DFT results

Formula, Symmetry, Case, Method, Result
Rh₃AsP, No. 24, (100) plane strained biaxially by +2.4%, PBEsol+DMFT, largest lasting moment of a d shell in the paramagnet 0.059 μB; largest instantaneous moment of a d shell 1.188 μB; mass enhancement of the quasiparticles 1.109
Pd4Ni, I4/mmm, +2% uniaxial strain along [110], PBEsol+DMFT, largest lasting moment of a d shell in the paramagnet 0.671 μB; largest instantaneous moment of a d shell 1.073 μB; mass enhancement of the quasiparticles 1.609
Pt3Rh, Pm-3m, at 2 GPa, PBEsol+DMFT, largest lasting moment of a d shell in the paramagnet 0.239 μB; largest instantaneous moment of a d shell 1.294 μB; mass enhancement of the quasiparticles 1.098
nickel pyroarsenate, No. 12, under 15 GPa, PBEsol+DMFT, largest lasting moment of a d shell in the paramagnet 1.877 μB; largest instantaneous moment of a d shell 1.913 μB
Fe6ZnGe, P4/mmm, +0.8% biaxial strain in the (001) plane, PBEsol+DMFT, largest lasting moment of a d shell in the paramagnet 1.928 μB; largest instantaneous moment of a d shell 2.385 μB
MgFe₂SiP, No. 107, -, PBEsol+DMFT, largest lasting moment of a d shell in the paramagnet 0.279 μB; largest instantaneous moment of a d shell 1.647 μB; mass enhancement of the quasiparticles 1.376
CoAl₇, No. 10, with the lattice vectors of AgAl₇, PBEsol+DMFT, largest lasting moment of a d shell in the paramagnet 0.266 μB; largest instantaneous moment of a d shell 1.424 μB; mass enhancement of the quasiparticles 1.204
TiCu, No. 51, -, PBEsol+DMFT, largest lasting moment of a d shell in the paramagnet 0.303 μB; largest instantaneous moment of a d shell 1.702 μB; mass enhancement of the quasiparticles 1.280
MgCrH₆, No. 148, -, PBEsol+DMFT, largest lasting moment of a d shell in the paramagnet 2.246 μB; largest instantaneous moment of a d shell 2.739 μB
YMnFeAl2C, Pmmm, -, PBEsol+DMFT, largest lasting moment of a d shell in the paramagnet 0.595 μB; largest instantaneous moment of a d shell 1.958 μB; mass enhancement of the quasiparticles 1.575
BaNi3, R-3m, -, PBEsol+DMFT, largest lasting moment of a d shell in the paramagnet 0.267 μB; largest instantaneous moment of a d shell 0.997 μB; mass enhancement of the quasiparticles 1.900
Ti₅Ir, No. 65, -, PBEsol+DMFT, largest lasting moment of a d shell in the paramagnet 0.228 μB; largest instantaneous moment of a d shell 1.686 μB; mass enhancement of the quasiparticles 1.218
Ni₂In, No. 227, -, PBEsol+DMFT, largest lasting moment of a d shell in the paramagnet 0.186 μB; largest instantaneous moment of a d shell 1.013 μB; mass enhancement of the quasiparticles 1.710
CrIr, No. 51, -, PBEsol+DMFT, largest lasting moment of a d shell in the paramagnet 0.356 μB; largest instantaneous moment of a d shell 2.053 μB; mass enhancement of the quasiparticles 1.296
TiMo₂VSi₄, No. 25, -, PBEsol+DMFT, largest lasting moment of a d shell in the paramagnet 0.271 μB; largest instantaneous moment of a d shell 1.863 μB; mass enhancement of the quasiparticles 1.176
W₅Ru₃, No. 65, -, PBEsol+DMFT, largest lasting moment of a d shell in the paramagnet 0.121 μB; largest instantaneous moment of a d shell 1.536 μB; mass enhancement of the quasiparticles 1.081